Crystal, Symmetry, Functional, Result
monoclinic Mn3Si3O10, "C2/c, monoclinic", r²SCAN+U, largest magnetic moment from the spin density integrated over an atomic sphere 4.22 μ_B; average spin splitting in the highest 1 eV of occupied states 0.009 eV; average spin splitting in the lowest 1 eV of unoccupied states 0.009 eV; E(best non-AM order) − E(best AM order) -0.1 meV per magnetic atom
triclinic C13H13N5S, "P-1, triclinic", r²SCAN+rVV10, average electron effective mass 25.00 mₑ
LiBi3O4Cl2, Amm2, r²SCAN, mean net atomic charge of Li from Bader analysis 0.91 e; mean net atomic charge of Bi from Bader analysis 1.90 e; mean net atomic charge of O from Bader analysis -1.27 e; mean net atomic charge of Cl from Bader analysis -0.77 e
monoclinic Y2CuS4 (yttrium copper sulfide), "P21/c, monoclinic", r²SCAN, r2SCAN band gap without spin-orbit coupling 1.97 eV
monoclinic VAsO4, "P21/c, monoclinic", r²SCAN, computed min. direct gap 0.88 eV
tetragonal TiV2Mo intermetallic, "P4/mmm, tetragonal", r²SCAN, Bader volume averaged over Ti sites 12.5 Å3; Bader volume averaged over V sites 14.1 Å3; Bader volume averaged over Mo sites 19.0 Å3
orthorhombic Zr3SnS (zirconium tin sulfide), "Pnma, orthorhombic", r²SCAN, electric field gradient Vzz at Sn -5.16 ×10²¹ V/m²; Sn quadrupolar asymmetry parameter ηQ 0.01; electric field gradient Vzz at S 1.58 ×10²¹ V/m²; S quadrupolar asymmetry parameter ηQ 0.66; magnitude of e²qQ/h at the S site 2.66 MHz; max. NQR freq. (S) 1.42 MHz
tetragonal Y3NiRu2 intermetallic, "P4/mmm, tetragonal", r²SCAN, enthalpy of formation -0.3 eV per atom
tetragonal Rh5Ga4Ge (rhodium gallium germanide), "P4/mmm, tetragonal", r²SCAN, germanium 4s occupation number per atom 1.4; centre of gravity of the occupied Ge 4s states with respect to the Fermi energy -9.73 eV; germanium 4p occupation number per atom 2.5; centre of gravity of the occupied Ge 4p states with respect to the Fermi energy -5.14 eV
3R-ScAgO2, -, r²SCAN, me* (DOS) 0.79 mₑ; effective DOS Nc (T = 300 K) 1.8e+19 cm^-3; energy separation to the next conduction band 2.04 eV; effective mass of a hole (m*h) 0.94 mₑ; density-of-states mass md* for holes 4.0 mₑ; effective density of states for holes at T = 300 K 2e+20 cm^-3
trigonal TaBaTeO6, "P-31c, trigonal", r²SCAN, density of states at the Fermi level with spin-orbit coupling 0.26 per eV per atom
orthorhombic HfZr12Bi3 intermetallic, "Pmmm, orthorhombic", r²SCAN, interband ε2 at 3 eV 12; interband ε2 at 5 eV 10
triclinic Ag2BiCuF8 (silver bismuth copper fluoride), "P-1, triclinic", r²SCAN, spin polarization at EF 100 %
monoclinic BaIrO3 (barium iridate), "C2/c, monoclinic", r²SCAN, barium 5p occupation number per atom 5.9; centre of gravity of the occupied Ba 5p states with respect to the Fermi energy -12.06 eV; iridium 5d occupation number per atom 6.7; centre of gravity of the occupied Ir 5d states with respect to the Fermi energy -3.68 eV; oxygen 2p occupation number per atom 5.0; centre of gravity of the occupied O 2p states with respect to the Fermi energy -4.21 eV
rhombohedral SrBi2SnS6 (strontium bismuth tin sulfide), "R3, rhombohedral", r²SCAN+rVV10, elastic stiffness constant C15 1.0 GPa
CaCu5-type Cu5Eu, -, r²SCAN, average interband contribution to Im(ε) in the 800–2500 nm range 43
tetragonal PbZrO4 (lead zirconium oxide), "I41md, tetragonal", r²SCAN shifted to the HSE06 gap, "long-wavelength limit of the optical refractive index n∞ 2.21; electronic part of the relative permittivity (εel) 4.87; n(589 nm) 2.31; long-wavelength birefringence 0.121; 589 nm birefringence 0.118; E_onset (direct absorption, α = 1/μm) 2.90 eV"
tetragonal CaSr2SiO, "P4/mmm, tetragonal", r²SCAN, volume-specific absorption cross-section σ_abs/V of a small sphere in H₂O (400–700 nm) 12 μm²/μm³; volume-specific absorption cross-section σ_abs/V of a small sphere in H₂O (700–1350 nm) 4.4 μm²/μm³
rhombohedral La2BiTe (lanthanum bismuth telluride), "R-3m, rhombohedral", r²SCAN+rVV10, enthalpy of formation -1.6 eV per atom
Y3Sc, P63/mmc, r²SCAN, Y 4d PDOS at EF (states/eV/Y atom) 0.74; Sc 3d PDOS at EF (states/eV/Sc atom) 0.79
TiTaGe2Sb2, P4mm, r²SCAN, CIELAB lightness 78; redness (a*) -1; color parameter b* -1; CIELAB chroma C* 2
tetragonal YZrN2 (yttrium zirconium nitride), "P4/mmm, tetragonal", r²SCAN, cell volume per atom 13 Å^3/atom
orthorhombic LaYNi2 intermetallic, "Amm2, orthorhombic", r²SCAN, average interband contribution to Im(ε) in the 800–2500 nm range 32
tetragonal FeRuO4 (iron ruthenium oxide), "I41md, tetragonal", r²SCAN+U, K/μ 2.38; longitudinal elastic wave velocity (vl) 7.55 km/s; S-wave velocity VS 3.92 km/s; mean sound velocity vm 4.38 km/s; Debye temperature TD 596 K; minimum lattice thermal conductivity 1.8 W m-1 K-1